Task: estimate the PBEsol ΔSCF on r2SCAN geometries result for silver on the silicon site (Ag$_\text{Si}$) in 4H-CSi (4H polytype, charge -3, on the Si site with 4 C at 1.88 to 1.89 Å, atom: Si with 4 C at 1.79 to 1.91 Å, 3.2 Å from the defect) (remark: such values missed their lab check; the frozen core may make Si's shifts 10 to 20% too large).
Answer: core-level Si 2p binding-energy shift (relative to the same site in the perfect crystal) -1.40 eV and core-level Si 2p binding-energy shift (relative to the mean over Si's sites in the perfect crystal) -1.38 eV